r²SCAN+rVV10 run on cubic Fr2RbAsCl6 [No. 225] finished: electron effective mass m* = 0.80 m₀
r²SCAN+rVV10 run on tetragonal Cs2AuCl5 [No. 107] finished: electron effective mass m* = 3.20 m₀
DFT-r2SCAN run on monoclinic Sr2TiSnO6 [No. 12] finished: electron effective mass m* = 1.80 m₀
DFT-r2SCAN run on tetragonal Zr3Ni4Bi4 [No. 121] finished: electron effective mass m* = 0.76 m₀
DFT-r2SCAN run on rhombohedral NaAg2Be2F7 [No. 155] finished: electron effective mass m* = 0.83 m₀
r²SCAN+rVV10 run on monoclinic ordered Sr0.5Ca0.5I2 [No. 10] finished: electron effective mass m* = 0.73 m₀
DFT-r2SCAN run on trigonal Cs3PmV2O8 [No. 164] finished: electron effective mass m* = 1.30 m₀
r²SCAN+rVV10 run on 1,4-dichlorobenzene (C6H4Cl2) [No. 14] finished: electron effective mass m* = 2.70 m₀
r²SCAN+rVV10 run on trigonal ordered MoSe0.5S1.5 [No. 156] finished: electron effective mass m* = 0.67 m₀
DFT-r2SCAN run on monoclinic BaAcF5 [No. 15] finished: electron effective mass m* = 0.58 m₀
r²SCAN+rVV10 run on MnMoSe4 [P-6m2] finished: electron effective mass m* = 1.80 m₀
r²SCAN+rVV10 run on CaBiS2F [P4/nmm] finished: electron effective mass m* = 0.20 m₀
DFT-r2SCAN run on trigonal SrPtTeO6 [No. 149] finished: electron effective mass m* = 2.90 m₀
r²SCAN+rVV10 run on Sr3P2F [C2/c] finished: electron effective mass m* = 1.40 m₀
DFT-r2SCAN run on tetragonal LiCuTe [No. 129] finished: electron effective mass m* = 0.29 m₀
DFT-r2SCAN run on monoclinic Cs8ZrMo6O24 [No. 12] finished: electron effective mass m* = 13.00 m₀